Compound  Symmetry  Functional  Result
Nb2Ru3Ge2  R3m  r2SCAN  ΔEf -0.46 eV atom⁻¹
KYPdSn  F-43m  HSE06  calculated direct band gap 1.23 eV
Ta2WC  P-3m1  PBE  ΔEf -0.13 eV atom⁻¹
α-Na2PtO3  -  r2SCAN  calculated direct band gap 2.00 eV